First-principles data

lanthanum vanadium oxide LaVO3 in Pm-3m, no. 221
functional: r²SCAN
density of states within about 0.2 eV of the Fermi energy: 0.554 states/eV per atom

alpha-Zr
functional: RPBE
density of states within about 0.2 eV of the Fermi energy: 1.023 states/eV per atom
mean Fermi speed: 3.262 10⁵ m/s

tungsten chromium nitride W2CrN3 in P-6m2, no. 187, at 4 GPa
functional: LDA
density of states within about 0.2 eV of the Fermi energy: 0.627 states/eV per atom

TiPtPd2Si4 in Pm, -1% uniaxial strain along [010]
functional: GGA-PBEsol
density of states within about 0.2 eV of the Fermi energy: 0.555 states/eV per atom
energy difference ΔE with respect to the unstrained lattice: 0.346 meV atom⁻¹
σ_uniaxial (tensile > 0): -0.726 GPa

Ag in R-3m, no. 166
functional: r²SCAN
density of states within about 0.2 eV of the Fermi energy: 0.259 states/eV per atom
mean Fermi speed: 13.98 10⁵ m/s

PtCu2 in C2/m
functional: LDA
density of states within about 0.2 eV of the Fermi energy: 0.414 states/eV per atom

Sn-Al compound SnAl2 in Immm, no. 71, keeping the GaAl2 lattice
functional: GGA-PBE
density of states within about 0.2 eV of the Fermi energy: 0.417 states/eV per atom
mean Fermi speed: 14.25 10⁵ m/s

Pd2Ni2GeSi3 in Pm
functional: PW91
density of states within about 0.2 eV of the Fermi energy: 0.320 states/eV per atom

titanium tantalum nitride TiTaN2 in P3m1, no. 156
functional: GGA-PBE
density of states within about 0.2 eV of the Fermi energy: 0.710 states/eV per atom
mean Fermi speed: 2.767 10⁵ m/s

LiInPCl in P-6m2
functional: RPBE
density of states within about 0.2 eV of the Fermi energy: 0.849 states/eV per atom
mean Fermi speed: 2.220 10⁵ m/s

VPtS2Se2, 2D sheet
functional: r²SCAN+rVV10
density of states within about 0.2 eV of the Fermi energy: 0.339 states/eV per atom
spin polarization near EF: 76.43 %
maximum spin magnetic moment on a single atom: 1.347 μB

antifluorite Be2Si, +1% isotropic strain within the (001) plane
functional: LDA
density of states within about 0.2 eV of the Fermi energy: 0.127 states/eV per atom
energy difference ΔE with respect to the unstrained lattice: 0.756 meV atom⁻¹
average in-plane normal stress (+ tensile, − compressive): 0.964 GPa

Cu-Ni-Sn compound Cu5NiSn2 in Pmm2, no. 25, +0.8% [010] uniaxial strain
functional: GGA-PBE
density of states within about 0.2 eV of the Fermi energy: 0.355 states/eV per atom
energy difference ΔE with respect to the unstrained lattice: 0.373 meV atom⁻¹
σ_uniaxial (tensile > 0): 1.033 GPa

NiAs-type CrTe in P63/mmc, -2% biaxial strain in the (0001) plane
functional: r²SCAN
density of states within about 0.2 eV of the Fermi energy: 0.446 states/eV per atom
mean Fermi speed: 4.177 10⁵ m/s
spin polarization near EF: 38.75 %
maximum spin magnetic moment on a single atom: 3.753 μB
experiment: unstrained CrTe (NiAs type, P63/mmc): ordered moment = 2.45 μB (for Cr)

strontium calcium ruthenium oxide SrCaRu2O6 in P4/mmm, no. 123
functional: GGA-PBEsol
density of states within about 0.2 eV of the Fermi energy: 1.050 states/eV per atom
maximum spin magnetic moment on a single atom: 0.000 μB

zirconium molybdenum silicide Zr3MoSi4 in Pm, no. 6, keeping the Ti3MoSi4 lattice
functional: SCAN
density of states within about 0.2 eV of the Fermi energy: 0.441 states/eV per atom